Simulation summary

## sodalite-type Al₆Ca₄O₁₆W (space group I4̄3m)
HSE06+D3 results
remark: D3 may have made this false
theoretical lowest direct bandgap: 5.68 eV

## pyrite-type platinum diarsenide, on the r2SCAN structure
r2SCANh results
theoretical lowest direct bandgap: 1.48 eV

## CsCl-type thallous chloride
HSE06+D3 results
remark: D3 may have made this false
theoretical lowest direct bandgap: 2.73 eV
measured: smallest direct gap = 3.42 eV

## B1 calcia, on the r2SCAN structure
PBE0 results
theoretical lowest direct bandgap: 6.48 eV
measured: smallest direct gap = 6.88 eV (NaCl type, single crystal, 2 K, direct gap at X point)